First-principles data

crystal  system  method  mean length of its Cu-Cu bonds to the surface (before the kick) [Å]  length of its Cu-F bond to the surface (before the kick) [Å]  Bader charge of the kicked Cu (before the kick) [e]  mean Bader charge of the Cu bonded to it (before the kick) [e]  mean Bader charge of the F bonded to it (before the kick) [e]
initially bare Cu(111), then modified (added F: 4.6 per nm²)  recoil ejection of Cu from the surface, kick along the outward normal to the Cu atom, which has 9 Cu-Cu and 1 Cu-F bonds to the surface and lies 1.45 Å below the highest atom, 0.66 nm² cell at 0 K  r2SCAN  2.52  2.09  0.19  0.10  -0.71